Calculated properties

Task: estimate the r2SCAN+rVV10 result for ZrSnS$_{4}$ in P2/m, No. 10.
Answer: volume 23.1 Å³/atom

Task: estimate the DFT (r2SCAN) result for a neutral S-on-Se antisite (SSe) in a sheet of HfSSe (36-atom supercell).
Answer: electron affinity 5.07 eV

Task: estimate the rev-vdW-DF2 result for a (100) slab of Cd$_{5}$S$_{2}$Se$_{2}$Te in Imm2, No. 44 (4.3 Å slab).
Answer: electron affinity 3.84 eV

Task: estimate the DFT (PBEsol) result for a neutral S vacancy defect (VS) in zinc-blende ZnS in F$\bar{4}$3m, No. 216 (supercell of 32 atoms, under zinc-rich conditions).
Answer: formation energy 2.12 eV